WMo (space group Ama2) (uniaxial strain ∥ [010]: +2.4%) was studied in EAM (force field), where its volume equals 16.7 Å³ per atom.
Within RPBE, Ta2NbP3 (space group P-62m) is found to have a density of states within about 0.2 eV of the Fermi level of 0.356 states/eV per atom.
Within PBE+D3(BJ), AuGaBr4 (space group Cmmm) is found to have a density of states within about 0.2 eV of the Fermi level of 0.189 states/eV per atom.
Within PBEsol, Al4As3Sb (space group R3m) is found to have a hole mass (harmonic mean over directions) of 0.233 m_e.
Within PBEsol, Cu2ZnSnSe4 (space group I-42m) is found to have an energy of formation of -0.37 eV per atom. In experiments on Cu2ZnSnSe4 (I-4), the formation enthalpy is -391.91 kJ/mol, or -0.50773 eV/atom (298 K, calorimetry from elements).
LiNbN2 (space group R-3m) was studied in r2SCAN, where its calculated smallest direct gap equals 1.647 eV.
Within vdW-DF-cx, Cr3MoO12 (space group I4mm) (at 6 GPa) (remark: doubtful) is found to have a volume of 12.4 Å³ per atom.
TaV3N4 (space group R-3m) (at 1.5 GPa) was studied in r2SCAN, where its density of states within about 0.2 eV of the Fermi level equals 0.754 states/eV per atom.
CdSn5S6 (space group Pm) (+1.5% biaxial strain in the (010) plane, other dimensions held) was studied in rVV10, where its mean electron mass equals 0.31 electron masses.
WMoAl10 (space group P312) (+4.5% shear strain between [11-20] and [1-100]) was studied in PET-OMat-S (machine-learned potential), where its energy relative to the unstrained cell equals 8.815 meV/atom and its shear stress equals 4.147 GPa.
Within EAM (force field), Fe3CoPt2 (space group P3m1) is found to have a volume of 12.5 Å³ per atom.
RuCo2PdSi8 (space group P4/mmm) was studied in LDA, where its density of states within about 0.4 eV of the Fermi level equals 0.330 states/eV per atom.